crystal  space group  system  functional  average Bader charge of 2 O atoms 3.1 Å from the defect center [e]  average Bader charge of 2 Si atoms 3.1 Å from the defect center [e]  Bader atomic charge at a single O site (distance to defect centre: 3.2 Å) [e]  average Bader charge of 3 O atoms 3.3 Å from the defect center [e]  average Bader charge of 2 O atoms 3.7 Å from the defect center [e]
quartz (silica)  P3_221, No. 154  Ir_i, charge -1  r²SCAN  -1.62  3.23  -1.62  -1.61  -1.61